Crystal	Symmetry	Theory	Result
C6H4N2S4	No. 14	HSE06+D3(BJ)	calculated lowest direct bandgap 0.541 eV
PdSi2	No. 12	DFT (r2SCAN)	density ρ 5.769 g/cm^3; average nearest-neighbour interatomic distance 2.431 Å; unit cell dimension a 8.058 Å; unit-cell parameter b 3.775 Å; unit-cell edge length c 7.246 Å; interaxial angle β in the conventional cell 121.9 deg